DFT results

Crystal & Space group & Functional & Heat of formation [eV/atom] \\
\hline
cadmium thiogermanate & Cc & r²SCAN+rVV10 & -0.69 \\
Dy2Ta3Ge4 & P21/c & r2SCAN & -0.72 \\
Ba4Ir3O10 & P21/c & r2SCAN & -1.97 \\
strontium orthovanadate & R-3m & r2SCAN & -3.12 \\